Computed values

crystal & case & method & remark & core-level Ir 4f7/2 binding energy (from the Fermi level, calibrated to one measured line) [eV] & core-level Ir 4f7/2 binding-energy shift (relative to the substrate's own line) [eV] \\
\hline
clean Ir(111) & surface Ir atom (bonded to 9 Ir, and to Cl of the adsorbate; 0.1 Å above the adsorbate-free surface's top heavy atom; one of 3 alike) beside intact adsorbed GeCl4, adsorbed at a surface density of 0.98 × 10¹⁴ per cm² & PBEsol ΔSCF on r2SCAN+rVV10 geometries & its lab check passed, but had no case like this; partly dissociated, with a bond stretched by over 18%; at best metastable, as a reacted form is lower & 60.64 & -0.17 \\